First-principles data

According to MS2, TeSe₅ (space group C2) (C2 chemical order, 17% hetero-pairs) (remark: doubtful: it includes the strain energy of another functional's geometry) has a formation energy of 0.04 eV/atom.